Mg2PdAu6 (C2/m) | rev-vdW-DF2 | density of states N(E) averaged over approximately EF ± 0.2 eV: 0.286 states/eV per atom